{"formula": "NaLiTaNbS6", "sg": "R3", "xc": "optB86b-vdW", "remark": "doubtful: it includes the strain energy of another functional's geometry", "E_mix (ref. Li2TaNbS6 and Na2TaNbS6, both R3) [meV atom⁻¹]": 7.018}